| formula | space group | method | α_V/3 at room temperature (r2SCAN) [ppm/°C] | linear thermal expansivity α averaged from 300 K to 1000 K using the r2SCAN meta-GGA [ppm/°C] | average Grüneisen parameter at room temperature (r2SCAN) | (∂P/∂T)_V at room temperature (r2SCAN) [MPa/K] |
|---|---|---|---|---|---|---|
| Ca2LaSbO6 | Pc | r²SCAN, quasi-harmonic to first order | 8.5 | 9.8 | 1.38 | 3.34 |